Simulation summary

We ran HSE12 on neutral nitrogen at an interstitial site in CaLa$_4$Te$_5$ (calcium lanthanum telluride) in I4/m, no. 87 (30-site supercell) and found that its density of states within about 0.4 eV of the Fermi level is 0.375 states/eV per atom.

When La2ZrPd9 in P4/mmm is calculated with r²SCAN+rVV10, the density of states within about 0.4 eV of the Fermi level is 0.211 states/eV per atom.

When arsenic at the germanium position (4-fold site) in Ca$_2$CuZn$_4$Ge$_3$ (calcium copper zinc germanide) in C222, no. 21 (1 out of 9) is calculated with HSE06, the substitution energy is -0.33 eV.

We ran PBEsol on a thin film exposing the (001) face of Au$_2$Ga$_5$ intermetallic (film thickness ~10 Å, plane indexed on the ordered lattice, Ag replacing the outermost Au atoms) and found that its mean distance to the nearest neighbour is 2.599 Å, its height between the outermost atoms is 8.201 Å and its distance from a replaced site to the nearest atom of the rest of the film is 2.603 Å.

When a neutral tungsten vacancy (next to 8 W) in W$_7$Mo intermetallic in Im-3m, no. 229 (W-rich limit, 32-atom supercell) is calculated with SG4 (remark: doubtful: it includes the strain energy of another functional's geometry), the formation energy is 3.84 eV.

When the (010) monoclinic ReCoSr2O6 surface in P21/c (5.5-Å-thick slab) is calculated with HISS (remark: not the ground state), the largest spin moment on one atom is 2.485 μB.

We ran HSE06 on Zr$_4$NiGa intermetallic in I422, no. 97 and found that its density of states within about 0.4 eV of the Fermi level is 0.838 states/eV per atom.

We ran LDA on YRu$_2$GeSi(100) in I4mm, no. 107 (t$_{film}$ = 6.2 Å) and found that its work function is 4.62 eV.

When Ga$_2$PAs(010) in P2$_1$/m, no. 11 (t$_{film}$ = 9.8 Å) is calculated with HSE12 (remark: doubtful: it includes the strain energy of another functional's geometry), the surface energy is 0.83 J/m2.

When Cu<sub>4</sub>Al<sub>4</sub>RhAg in P4/m, #83 is calculated with PET-MAD-S 1.6 (machine-learned potential), the formation energy is -0.39 eV/atom.

When a thin film exposing the (11-20) face of BaRhCu$_2$ intermetallic (film thickness ~8 Å, plane indexed on the ordered lattice, Ag replacing the outermost Cu atoms) is calculated with PBEsol, the mean distance to the nearest neighbour is 2.636 Å, the height between the outermost atoms is 6.960 Å and the distance from a replaced site to the nearest atom of the rest of the film is 2.555 Å.

When neutral boron at an interstitial site in Pd$_3$AuP$_8$ (palladium gold phosphide) in R-3, no. 148 (relative to the pure elements, supercell of 24 atoms) is calculated with PET-OMAD-S (machine-learned potential), the formation energy is 2.36 eV.

When mercury at the indium position in InGaP$_2$ (indium gallium phosphide) in R-3m, no. 166 (1 out of 8) is calculated with r2SCAN (remark: doubtful: the moment doesn't fit the electron count, so bands are partly filled on this k-mesh), the net spin moment of the cell is 0.556 μB and the largest spin moment on one atom is 0.056 μB.

We ran r2SCAN on phosphorus at the antimony position in a sheet of SbBO$_3$ (1 out of 6) (remark: doubtful) and found that its ionization energy is 6.15 eV.

When Ti4FeRu3Al8 in P-43m is calculated with AM05, the formation energy is -0.51 eV/atom.

When the (110) surface of Hf5Te4 in I4/m (7.5 Å film) is calculated with HSE03, the work function is 3.49 eV.

We ran r2SCAN on a neutral oxygen vacancy (next to 1 Ga, 1 Sb and 1 Ta) in Ga$_2$TaSbO$_8$ in Cmmm, no. 65 (24-site supercell) and found that its mean outward shift of the defect site's first shell of neighbours is -0.009 Å and its largest shift of a host atom is 0.446 Å.

We ran PBEsol on Mg3Be3NiO8 in C2/m and found that its volume is 8.2 Å³/atom.

When iridium at the tungsten position in WAs$_2$ (tungsten arsenide) in C2/m, no. 12 (1 out of 12) is calculated with r²SCAN+SOC, the density of states within about 0.4 eV of the Fermi level is 0.351 states/eV per atom.

When indium at the magnesium position (site 1 of 2) in MgCd$_2$ZnO$_4$ (magnesium cadmium zinc oxide) in Cm, no. 8 (1 out of 4) is calculated with r²SCAN+SOC (remark: doubtful: it includes the strain energy of another functional's geometry), the substitution energy is 2.52 eV.

We ran vdW-DF2 on ZrTa$_2$Pt$_2$Se$_{10}$ (zirconium tantalum platinum selenide) in P3m1, no. 156 and found that its density of states within about 0.4 eV of the Fermi level is 0.327 states/eV per atom.

We ran PBEsol on La$_3$IrAu intermetallic in Cmcm, no. 63 and found that its density of states within about 0.2 eV of the Fermi level is 0.854 states/eV per atom.

When a neutral copper-on-palladium antisite defect in LaPdCuZn intermetallic in R3m, no. 160 (relative to the pure elements, supercell of 32 atoms) is calculated with HSE06 (remark: doubtful: it includes the strain energy of another functional's geometry), the formation energy is 1.32 eV.

When the (100) surface of CaMgGa2Al in I-4m2 (4.2 Å film) is calculated with MS0 (remark: doubtful), the work function is 3.29 eV.